Calculated properties

Zr₂CN (space group P4/mmm) by r2SCAN meta-GGA => N(E) within ~0.4 eV of EF 0.247 states/eV per atom
Ga5AlAs6 (space group P3m1) by HSE06@PBE => theoretical band gap 0.96 eV
K₆ZnSe₄ (space group P6₃mc), -0.75% biaxial strain in the (0001) plane by PET-OMat-S (machine-learned potential) => energy relative to the unstrained structure 0.433 meV per atom, half-trace of the in-plane stress tensor (compression negative) -0.281 GPa
LaBi₂FeO₆ (space group R3) by PET-OMat-S (machine-learned potential) => cell volume per atom 15.4 Å³ per atom
NbWSe₃Te (space group P3m1) by rev-vdW-DF2 => cell volume per atom 22.3 Å³ per atom
Pb₂ZrGeN₄ (space group Cm) by DFT-LDA => harmonic mean of the directional hole effective masses 0.711 m_0
wurtzite zinc telluride (space group P6₃mc) by PBE+D3 => elastic constant C33 97.90 GPa, elastic constant C44 18.90 GPa
Pb₂TaSnO₆ (space group P4/mmm) by DFT (PBE) => crystal density 9.451 g/cc, average distance from each atom to its closest neighbor 2.201 Å, a-axis length 4.131 Å, c-axis lattice parameter 8.342 Å, mean bond length between the Ta site and its 6 nearest neighbours 2.035 Å
cubic CsPbBr3 (space group Pm-3m) by DFT (PBE) => a-axis length 5.995 Å, crystal density 4.469 g/cc, average distance from each atom to its closest neighbor 3.246 Å; vs lab value: a = 5.874 Å (cubic perovskite); CsPbBr3 (orthorhombic, Pnma): density 4.87 g/cm³ (300 K)
RbNiCl3 (space group P63/mmc), -0.75% biaxial strain in the (0001) plane by SevenNet-l3i5 (machine-learned potential) => energy relative to the unstrained structure 0.393 meV per atom, half-trace of the in-plane stress tensor (compression negative) -0.330 GPa
GeSi₂C₂Sn (space group Cm), -0.75% biaxial strain in the (100) plane by PET-OMat-S (machine-learned potential) => energy relative to the unstrained structure 1.392 meV per atom, half-trace of the in-plane stress tensor (compression negative) -1.966 GPa
ordered ZnSe₀.₅Te₀.₅ (space group P3m1) by PW91 => softest optical mode frequency at q = 0 (negative if unstable) 43.05 cm^-1